Calculated properties

a collision-limit estimate on ωB97M(2)//PBE0-D3(BJ) run on gas-phase reaction SnCl3(NiPr2) → SnCl3 + NiPr2 (remark: not checked against measurements) finished: log₁₀ of the upper-bound high-pressure-limit rate coefficient in s⁻¹ at 200 °C = -8.5, log₁₀ of the upper-bound high-pressure-limit rate coefficient in s⁻¹ at 300 °C = -3.5, log₁₀ of the upper-bound high-pressure-limit rate coefficient in s⁻¹ at 400 °C = 0.0
a collision-limit estimate on CCSD(T)//PBE0-D3(BJ) run on gas-phase reaction TeH(SiH3) → TeH + SiH3 (remark: not checked against measurements; spin-orbit coupling is treated only roughly) finished: log₁₀ of the upper-bound high-pressure-limit rate coefficient in s⁻¹ at 200 °C = -11.8, log₁₀ of the upper-bound high-pressure-limit rate coefficient in s⁻¹ at 300 °C = -6.8, log₁₀ of the upper-bound high-pressure-limit rate coefficient in s⁻¹ at 400 °C = -3.4
a collision-limit estimate on ωB97M(2)//PBE0-D3(BJ) run on gas-phase reaction BBr3(NH2Me) → BBr3 + MeNH2 (remark: not checked against measurements) finished: log₁₀ of the upper-bound high-pressure-limit rate coefficient in s⁻¹ at 200 °C = 3.0, log₁₀ of the upper-bound high-pressure-limit rate coefficient in s⁻¹ at 300 °C = 5.7, log₁₀ of the upper-bound high-pressure-limit rate coefficient in s⁻¹ at 400 °C = 7.6
a collision-limit estimate on PBE0-D3(BJ) run on gas-phase reaction RuF5 → RuF4 + F (remark: not checked against measurements) finished: log₁₀ of the upper-bound high-pressure-limit rate coefficient in s⁻¹ at 200 °C = -10.1, log₁₀ of the upper-bound high-pressure-limit rate coefficient in s⁻¹ at 300 °C = -5.4, log₁₀ of the upper-bound high-pressure-limit rate coefficient in s⁻¹ at 400 °C = -2.1
a collision-limit estimate on CCSD(T)//PBE0-D3(BJ) run on gas-phase reaction YI2 → YI + I (remark: not checked against measurements) finished: log₁₀ of the upper-bound high-pressure-limit rate coefficient in s⁻¹ at 200 °C = -21.9, log₁₀ of the upper-bound high-pressure-limit rate coefficient in s⁻¹ at 300 °C = -15.5, log₁₀ of the upper-bound high-pressure-limit rate coefficient in s⁻¹ at 400 °C = -10.9
a collision-limit estimate on PBE0-D3(BJ) run on the gas-phase reaction ZrCl3(NHMe) → ZrCl3 + NHMe (remark: not checked against measurements) finished: log₁₀ of the upper-bound high-pressure-limit rate coefficient in s⁻¹ at 200 °C = -23.7, log₁₀ of the upper-bound high-pressure-limit rate coefficient in s⁻¹ at 300 °C = -16.3, log₁₀ of the upper-bound high-pressure-limit rate coefficient in s⁻¹ at 400 °C = -11.2
a collision-limit estimate on r²SCAN-D4//PBE0-D3(BJ) run on the gas-phase reaction Fe(CO)4(PMe3) → Fe(CO)3(PMe3) + CO (remark: not checked against measurements; a ground state's spin is unsure) finished: log₁₀ of the upper-bound high-pressure-limit rate coefficient in s⁻¹ at 200 °C = -2.9, log₁₀ of the upper-bound high-pressure-limit rate coefficient in s⁻¹ at 300 °C = 1.1, log₁₀ of the upper-bound high-pressure-limit rate coefficient in s⁻¹ at 400 °C = 3.9
a collision-limit estimate on ωB97M(2)//PBE0-D3(BJ) run on gas-phase reaction Se(NCO)2 → Se(NCO) + NCO (remark: not checked against measurements) finished: log₁₀ of the upper-bound high-pressure-limit rate coefficient in s⁻¹ at 200 °C = -10.4, log₁₀ of the upper-bound high-pressure-limit rate coefficient in s⁻¹ at 300 °C = -5.4, log₁₀ of the upper-bound high-pressure-limit rate coefficient in s⁻¹ at 400 °C = -1.9